Computed values

Crystal, Space group, System, Method, γ_surf [J/m^2]
NiCuAl4, P-3m1, "(10-10) face, 7.3 Å slab", PBEsol, 1.23